Calculated properties

compound & symmetry & system & functional & remark & result \\
\hline
ordered Hf$_{0.5}$Zr$_{0.5}$O$_{2}$ & Pc, monoclinic & La–Al complex (LaHf–AlZr), polar orthorhombic phase, Hf and Zr in alternate (001) planes, charge -1, spin 1/2, about C1 symmetry, nucleus: Hf with 7 O at 2.05 to 2.27 Å, 2.11 Å from the atom with the most spin & r2SCAN on HSE06 geometries & this charge is never the stable one & site spin magnetisation (Voronoi-cell integration) -0.015 electrons \\
monoclinic HfO$_{2}$ & - & interstitial Ir (Ir$_\text{i}$), charge +2, spin 1/2, about Ci symmetry, nucleus: Hf with 7 O at 2.04 to 2.26 Å, 3.78 Å from the atom with the most spin, mean of 2 alike & r2SCAN on HSE06 geometries & - & site spin magnetisation (Voronoi-cell integration) -0.001 electrons \\
4H-SiC & - & C–C complex (CSi–CSi), 4H polytype, charge +1, spin 1/2, on the quasi-cubic site of Si and the quasi-cubic site of Si, about C1 symmetry, nucleus: Si with 4 C at 1.88 to 1.92 Å, 4.29 Å from the atom with the most spin & PBEsol on HSE06 geometries & - & site spin magnetisation (Voronoi-cell integration) 0.015 electrons \\
cubic Y$_{2}$O$_{3}$ & - & vacancy–Zr complex (VO–ZrY), charge 0, spin 1/2, on the Y site with 6 O at a mean 2.28 Å, about C1 symmetry, nucleus: Y with 5 O at 2.23 to 2.32 Å, 4.3 Å from the atom with the most spin & PBEsol on HSE06 geometries & - & site spin magnetisation (Voronoi-cell integration) 0.095 electrons \\
monoclinic ZrO2 & P21/c & Ru on Zr's site, charge 0, spin 1, about C1 symmetry, nucleus: Ru with 6 O at 1.89 to 2.17 Å, part of the defect and with the most spin & r2SCAN on HSE06 geometries & - & site spin magnetisation (Voronoi-cell integration) 1.525 electrons \\
alpha-Al$_{2}$O$_{3}$ & - & Co dopant on an Al site (CoAl), charge -1, spin 3/2, about C3 symmetry, nucleus: Co with 6 O at 1.97 to 2.14 Å, part of the defect and with the most spin & r2SCAN on HSE06 geometries & - & site spin magnetisation (Voronoi-cell integration) 2.653 electrons \\
α-quartz GeO$_{2}$ & - & Hf dopant on a Ge site (HfGe), charge +1, spin 1/2, about C1 symmetry, nucleus: Hf with 4 O at 1.90 to 2.11 Å, part of the defect, 2.11 Å from the atom with the most spin & hybrid DFT (HSE06) & - & site spin magnetisation (Voronoi-cell integration) -0.020 electrons; s-projected spin magnetization within the atom's PAW sphere -0.001 electrons; p contribution to the site's PAW-sphere spin magnetisation -0.001 electrons; d-projected spin magnetization within the atom's PAW sphere -0.021 electrons \\
diamond cubic Si & Fd-3m & Pt on Si's site next to S on Si's site, charge 0, spin 1, about C3v symmetry, nucleus: Si with 4 Si at 2.36 Å, 7.7 Å from the atom with the most spin, mean of 6 alike & r2SCAN on HSE06 geometries & the ground state is unsure; sensitive to the k-mesh & site spin magnetisation (Voronoi-cell integration) 0.014 electrons \\